First-principles data

GaTeI(010) slab (space group Pnma) by r2SCAN+D4 → surface energy per unit area 0.10 J/m^2
A15 V₃Sb(100) slab by DFT (PBEsol) → surface energy per unit area 2.33 J/m^2
Sc₄ZrN₅(010) slab (space group Immm) by r2SCAN+rVV10 → surface energy per unit area 1.68 J/m^2
A15 Mo₃Ge(310) slab by r2SCAN meta-GGA → surface energy per unit area 2.66 J/m^2
ScSF(001) slab (space group P4₂/mmc) by r2SCAN meta-GGA → surface energy per unit area 0.81 J/m^2
LiNiSb (space group F-43m), (110) surface, no spin by r2SCAN+rVV10 → surface energy per unit area 1.11 J/m^2
Li₁₂OsMo₅O₂₄(11̄0) slab (space group P1) by r2SCAN meta-GGA → surface energy per unit area 0.49 J/m^2
tau-Co₂₃B₆(111) slab by r2SCAN meta-GGA → surface energy per unit area 2.40 J/m^2
CaMgSeS(101̄7) slab (space group R3m) by r2SCAN+rVV10 → surface energy per unit area 0.78 J/m^2
LiLa2BiO6 (space group P21/c), (100) surface by r2SCAN meta-GGA → surface energy per unit area 0.94 J/m^2
KAg₂VS₄(101) slab (space group I4̄2m) by r2SCAN meta-GGA → surface energy per unit area 0.26 J/m^2
copper vanadium selenide(100) slab (space group Fmm2) by r2SCAN meta-GGA → surface energy per unit area 0.57 J/m^2
ScZr₄Co₂Ni₃Sn₅(101̄) slab (space group C2) by r2SCAN meta-GGA → surface energy per unit area 1.83 J/m^2
TbCoGe₂(151) slab (space group Cmcm), no spin by r2SCAN meta-GGA → surface energy per unit area 1.40 J/m^2
Li₂BeSiSe₄(101̄) slab (space group Pc) by r2SCAN meta-GGA → surface energy per unit area 0.44 J/m^2
In₂TiWB₄O₆N₄(0001) slab (space group P312) by r2SCAN meta-GGA → surface energy per unit area 0.02 J/m^2
chalcopyrite copper gallium diselenide(102) slab (space group I4̄2d) by r2SCAN+rVV10 → surface energy per unit area 0.62 J/m^2
W₂CoSn(001) slab (space group P4/nmm) by r2SCAN meta-GGA → surface energy per unit area 0.13 J/m^2
CsAu₄Sb₁₂(100) slab (space group Im3̄) by r2SCAN meta-GGA → surface energy per unit area 0.33 J/m^2
NiGeO₃(101̄7) slab (space group R3̄) by r2SCAN+U → surface energy per unit area 1.27 J/m^2
Tb3Co2Ge3 (space group Cmcm), (010) surface by r2SCAN meta-GGA → surface energy per unit area 0.97 J/m^2
LiSn₄Se₈(011̄5) slab (space group R3̄m) by r2SCAN meta-GGA → surface energy per unit area 0.24 J/m^2
K₃TaO₄(110) slab (space group Pmn2₁) by r2SCAN meta-GGA → surface energy per unit area 0.25 J/m^2
WPt₂(010) slab (space group Cmcm) by r2SCAN meta-GGA → surface energy per unit area 2.31 J/m^2
Ca2Th2Ge3 (space group I213), (301) surface by r2SCAN meta-GGA → surface energy per unit area 1.08 J/m^2
Mg₂SnP₂Te(114) slab (space group I4̄m2) by r2SCAN+rVV10 → surface energy per unit area 0.73 J/m^2
Li₃Ta₈Ir₈Al₃Sn₅(011) slab (space group Cm) by r2SCAN meta-GGA (remark: may be polar) → surface energy per unit area 2.03 J/m^2
Mn₃N(001) slab (space group Pmma) by r2SCAN meta-GGA → surface energy per unit area 1.01 J/m^2
half-Heusler LiGaSn(331) slab by r2SCAN meta-GGA (remark: perhaps lowered by a distortion) → surface energy per unit area 0.63 J/m^2
Zn2SiO4 (space group I-42d), (110) surface by r2SCAN+rVV10 → surface energy per unit area 1.29 J/m^2
Ta₂Co₃Al(112̄0) slab (space group P6₃/mmc) by r2SCAN meta-GGA → surface energy per unit area 2.68 J/m^2
Y₂ZnSe₄(101) slab (space group Pnma) by r2SCAN+rVV10 → surface energy per unit area 0.67 J/m^2